Computed values

formula, space group, system, method, remark, result
NiNb2Ge2, No. 12, "(100) face, 8.6 Å film", PET-OMat-S (machine-learned potential), -, surface energy σ 1.7 J/m2
Al2WV3C2, No. 156, "(11-20) face, 4.4 Å film", DFT-r2SCAN, -, surface energy σ 2.8 J/m2
ScClI2, No. 12, -, HSE06+D3, -, calculated Eg 3.3 eV
KRbSn2O3, R-3m, -, DFT-HSE06, -, electron effective mass m* 0.33 m0
Ir3RuSi2, No. 26, "nickel incorporated on the silicon sublattice (10-fold site), 25% Ni", DFT-HSE06, -, DOS near EF (about ±0.4 eV) 0.477 states/eV per atom
NiC2N2SeS, Cm, -, BEEF-vdW, doubtful, directional harmonic mean hole mass ⟨1/mh*⟩⁻¹ 0.874 m0
CuAu3Mg, No. 15, "neutral gold-on-magnesium antisite defect, 30-atom cell, from the pure elements", r²SCAN+SOC, doubtful: it includes the strain energy of another functional's geometry, E_form 1.3 eV
Ta6PdPt, Pm-3, -, EAM (force field), -, Hill-averaged shear modulus GH 49.71 GPa; Hill Young's modulus EH 135.9 GPa; maximum phonon frequency at Γ (simulation cell) 209.9 1/cm; alloy formation enthalpy from the Pm-3n parent compounds Ta3Pt and Ta3Pd 0.378 meV/atom; ν (Hill average) 0.367; polycrystalline longitudinal sound velocity 3.873 km s⁻¹
Al3Pt2La2Mg, No. 8, "(010) face, 8.7 Å film", DFT-HSE06, -, workfunction 3.8 eV
K2BC3N3, No. 43, -, DFT-HSE06, -, calculated minimum vertical band gap 3.493 eV
SnBeSb2, No. 122, "(110) face, 6.4 Å film", DFT-r2SCAN, -, surface energy σ 0.7 J/m2
ZnY2Sb4, No. 115, "neutral vacant antimony site (site 2 of 3), 28-atom cell", SG4, -, DOS near EF (about ±0.4 eV) 0.358 states/eV per atom